First-principles data

HSE06 hybrid DFT run on O vacancy near the interface of a SiO2 layer on top of Si3N4, distance to interface 1 = 1.5 Å, in a-SiO2, Si coordination number 2 (remark: one site in one model; a metastable level; the carrier is trapped on other atoms nearby; not converged with the cell's size; this method missed its lab check) finished: transition level above valence band of amorphous Si3N4 (+2/+1) = 1.07 eV, transition level below conduction band of amorphous Si3N4 (+2/+1) = 3.37 eV, transition level above valence band of amorphous SiO2 (+2/+1) = 3.48 eV, transition level below conduction band of amorphous SiO2 (+2/+1) = 3.99 eV